DFT results

C3 Mo2 Si1 Ti2 [P6_3/mmc], under biaxial strain of -0.8% in the (0001) plane
functional: PBE
theoretical band gap: 0.0 eV

Ge2 Sb1 Sc1 Se5, 2D slab, biaxial in-plane strain ε = -2%
functional: HSE06
theoretical band gap: 0.8 eV

TaNb2W4Al intermetallic [P4/mmm]
functional: SCAN
theoretical band gap: 0.0 eV

Ta2Nb3N5 (tantalum niobium nitride) [P-6m2]
functional: PBEsol
theoretical band gap: 0.0 eV